DFT results

Calculations on 1.0×10²¹ cm⁻³ Ga-doped SiC (polytype 4H, P63mc, Si-site dopant fraction 2.08%) (dopants: neutral and periodic, site: hexagonal, neighbors: 4 C, lattice: undoped r2SCAN, site symmetry: 3m, SOC: off) with TASK on r2SCAN geometries (remark: the same calculation in HSE06 missed its lab check; another form is close in energy, and other methods may prefer it) yield a computed bandgap shift upon doping, measured between the host-like band edges of -0.011 eV. With RPBE//r2SCAN+rVV10, we obtain for the reaction O(surface) + 1/2 S2(g) → S(surface) + 1/2 O2(g) on HfO2(-111) (monoclinic, initially bare) after O → S substitution at 10.7 nm⁻² (1.31 nm^2 surface supercell) (remark: not checked against measurements; a rebuilt layer, which a real surface needn't reach) an average reaction energy from zero to this coverage of 2.18 eV. Calculations on polar orthorhombic (Pca21) HfO2 with Ca on 3.12% of the cation sites and compensating vacancies on 1.56% of the O sites ((111) film at +3% biaxial strain, one quasi-random Hf31CaO63 cell, single domain, axis 1 the long one and 3 along the polarization as counted from fluorite) with DFT (r2SCAN) (remark: not checked against measurements) yield a C44 of 70 GPa, a C55 of 25 GPa and a C66 of 82 GPa. Calculations on the reaction Nb(NH2)(g) + e⁻ → Nb⁻(g) + NH2(g) with CCSD(T)//ωB97X-D3(BJ) (remark: not checked against measurements; an atom's spin-orbit lowering may be too small) yield a thermochemical onset at 0 K of 3.06 eV. With transition-state theory on r2SCAN+rVV10, we obtain for the reaction Hf(OiPr)4 → Hf(OiPr)3* + OiPr* (Hf(OiPr)4 = tetraisopropoxohafnium) on amorphous TiO2 with 4.1×10¹⁴ OH/cm² (supercell area 1.46 nm², p_gas = 10 Pa) (remark: this method missed its lab check on sticking probabilities; a lower path may exist; one patch of a glass that a learned potential made; the product can fall back, so it assumes a further step that takes 1 s) a log10(r_net / s⁻¹) per site at 150 °C, competing reactions neglected of -6.4, a log10(r_net / s⁻¹) per site at 250 °C, competing reactions neglected of -4.9, a log10(r_net / s⁻¹) per site at 350 °C, competing reactions neglected of -3.8 and a log10(r_net / s⁻¹) per site at 450 °C, competing reactions neglected of -3.1. Calculations on orthorhombic antipolar ZrO2 (space group No. 61, Pbca) containing magnesium on 6.25% of its cation sites and charge-balancing oxygen vacancies on 3.12% of its O sites (0 GPa, Zr30Mg2O62 quasirandom supercell, single configuration) with DFT (r2SCAN) (remark: not checked against measurements) yield a min(apc, bpc, cpc) of 5.050 Å, a length of the middle pseudocubic axis of 5.122 Å and a longest pseudocubic axis of 5.229 Å. Calculations on a C atom (in C7H14HfN3; bonded to H, 2 C and Hf; one of 5 alike) of the adsorbed product of the step N-Hf(C5H5)(NMe2)2* + N2H4 → N-Hf(C5H5)(NMe2)(NHNH2)* + HNMe2 (earlier: HfCp(NMe2)3 binds at N-H and loses NMe2 as HNMe2) on NH2/NH-terminated β-Si3N4(0001) with 6.0 NH2 nm⁻² and 6.0 NH nm⁻² (at a coverage of 0.67/nm²) with HSE06 ΔSCF on r2SCAN+rVV10 geometries (remark: its lab check passed, but had no case like this; the product may have lower forms) yield a C 1s core-electron binding energy (CEBE) from the adsorbate-free substrate's vacuum level on a scale anchored to one measured line of 289.13 eV. With scalar-relativistic ωB97M-V, we obtain for an isolated pair of neutral Br and Ta atoms (lowest electronic state found, head-on collision, by centre-of-mass energy) (remark: not checked against measurements) a r_min(E = 300 eV) of 0.916 Å, a r_min(E = 1000 eV) of 0.677 Å and a r_min(E = 3000 eV) of 0.501 Å. Calculations on the reaction cyclo[C(CH2CH3)(O)CCHCHCH]* → cyclo[C(CH2CH3)(O)CCCHCH]* + H* on Ru(10-15) with harmonic transition-state theory on rev-vdW-DF2 (remark: this method missed its lab check on barriers) yield a log10 k_fwd (s⁻¹) at 200 °C of 9.5, a log10 k_fwd (s⁻¹) at 300 °C of 10.2, a log10 k_fwd (s⁻¹) at 400 °C of 10.6 and a log10 of the backward rate constant in site⁻¹ s⁻¹ at 300 °C and unit coverages of 6.9. Calculations on the gas-phase dissociation SiCl2(thf) → SiCl2 + THF (thf: tetrahydrofuran) with r2SCAN-D4//ωB97X-D3(BJ) (remark: not checked against measurements) yield a BDE at 0 K of 0.82 eV. With DFT (r2SCAN), we obtain for a nitrogen self-interstitial adjacent to interstitial hydrogen in wurtzite GaN (space group P6_3mc, no. 186) (charge 0, C1 symmetry, local vibrational mode: the 7th highest of 8, in a phonon gap) (remark: its lab check passed, but had no case like this) a H→D isotope shift of the defect's harmonic vibrational frequency of -9.3 cm⁻¹, a harmonic frequency ratio r = ω(H)/ω(D) for deuterium substitution of the defect's hydrogen of 1.020, a harmonic wavenumber shift Δν for ¹⁵N-for-¹⁴N substitution at the defect's nitrogen atom of -3.7 cm⁻¹ and a harmonic ¹⁴N → ¹⁵N isotope shift for an N atom 1.02 Å from the defect H atom of -6.7 cm⁻¹. Calculations on a C atom (in C12H34N4Zr; bonded to 3 H and N; C-N 1.46 Å; one of 3 alike) of reacted Zr(NEtMe)4 (turned into C12H34N4Zr (with H2 from the slab, on O)) on α-cristobalite SiO2(101) surface with 4.9 single silanol groups per nm² (at a coverage of 0.61/nm²) with r2SCAN ΔSCF on r2SCAN+rVV10 geometries (remark: its lab check passed, but had no case like this; other products may be lower) yield a C 1s core-electron binding energy (CEBE) from the adsorbate-free substrate's vacuum level on a scale anchored to one measured line of 291.07 eV.